DFT results

MgY₂F₈ in C2/m, no. 12, -1.5% uniaxial strain parallel to [010]; DFT (PBEsol); wavenumber of the lowest-lying optical phonon at the Brillouin zone centre (negative if imaginary) 106.8 cm^-1; average ε∞ 2.388; orientationally averaged refractive index in the long-wavelength limit 1.545
Ru2CoAl3 in Cmmm; HSE06 hybrid DFT; Debye temperature ΘD from the average sound velocity 603.8 K
Tl2Pb2S3 in C2/m, +2% biaxial strain in the (001) plane, other dimensions held; r²SCAN+rVV10; theoretical VBM–CBM gap 0.67 eV
BaSrAg2P2 in P-3m1; DFT (PBEsol); bulk modulus B 61 GPa
RbAgAlF₆ in C2, no. 5; optB88-vdW; theoretical VBM–CBM gap 0.00 eV
Cs₂K₃NaH₄F₂ in C2, no. 5; DD-PBE0; theoretical direct band gap 6.163 eV
zinc-blende beryllium telluride, +1.5% uniaxial strain parallel to [001]; GFN1-xTB (tight binding); E(ε) − E(0) 1.604 meV per atom; uniaxial stress (tension positive) 1.618 GPa
CaPb₂SnTe₄ in P4/mmm, no. 123, (001) biaxial strain, ε = +2.4%; DFT (PBEsol); E(ε) − E(0) 13.55 meV per atom; mean in-plane stress (negative in compression) 2.598 GPa
Sc2GeSe in R-3m, +1.12% shear strain between [0001] and [1-100]; DFT (PBEsol) (remark: without LO-TO splitting); maximum zone-center phonon frequency (no LO-TO splitting) 260 cm^-1
Ba₂CaZn₃O₃S₃ in R3, no. 146, (0001) biaxial strain, ε = -3%; DFT (PBEsol); wavenumber of the lowest-lying optical phonon at the Brillouin zone centre (negative if imaginary) 59.04 cm^-1; average ε∞ 5.160; orientationally averaged refractive index in the long-wavelength limit 2.272; Δn (ne − no) -0.204
GaAl₂B₂Sb₅ in R3m, no. 160; r2SCAN meta-GGA (remark: without LO-TO splitting); maximum zone-center phonon frequency (no LO-TO splitting) 570 cm^-1
Mg2BeSTe2 in Imm2; r2SCAN meta-GGA; wavenumber of the lowest-lying optical phonon at the Brillouin zone centre (negative if imaginary) 29.00 cm^-1; average ε∞ 5.220; orientationally averaged refractive index in the long-wavelength limit 2.285
Ag₂CdPbS₂Se₂ in Fmm2, no. 42; HISS (remark: doubtful); theoretical direct band gap 0.650 eV
MgAs₄O₈ in P-1, no. 2; HSE06 hybrid DFT (remark: doubtful: it relaxed to a cell whose proportions differ from the given one's by over 8%; without LO-TO splitting); maximum zone-center phonon frequency (no LO-TO splitting) 772 cm^-1
In₇Al in P-6m2, no. 187; DFT-LDA (remark: doubtful: it includes the strain energy of another functional's geometry); ΔHf 0.07 eV atom⁻¹
TiNbNi in I4mm, no. 107; SevenNet-0 (machine-learned potential); ΔHf -0.23 eV atom⁻¹
RbO in Immm, no. 71; DFT (PBEsol); mean atomic volume 21.7 A^3/atom
CaScPt2 in Amm2; r²SCAN+SOC; average DOS within approximately ±0.4 eV of the Fermi level 0.493 states/eV per atom
LuInB₂O₆ in R-3, no. 148; r²SCAN+D3(BJ)-ATM; theoretical VBM–CBM gap 4.51 eV
CdZn3Se4 in P3m1; r²SCAN+D3(BJ); mean atomic volume 23.8 A^3/atom
Mo₃RhPt₂ in P4/mmm, no. 123; DFT (PBEsol); ΔHf -0.27 eV atom⁻¹
Cd₃Zn₃S₂Te₄ in Cm, no. 8; DFT-LDA (remark: doubtful: the gap is so narrow that the bands may be crossed or inverted); theoretical VBM–CBM gap 0.10 eV
Ge9C in R3m; r2SCAN meta-GGA; wavenumber of the lowest-lying optical phonon at the Brillouin zone centre (negative if imaginary) 51.17 cm^-1
Ga₂AlBi₃ in Pmm2, no. 25; PET-OMAD-S (machine-learned potential); mean atomic volume 31.8 A^3/atom